According to DFT-PBEsol, Lu2SbBi in R-3m has a calculated bandgap energy of 0.00 eV.

At the DFT-PBEsol level, CaSe₄Sr in P4/mmm, No. 123 shows a density of 4.462 g/cm³ and an average distance from each atom to its closest neighbor of 2.764 Å.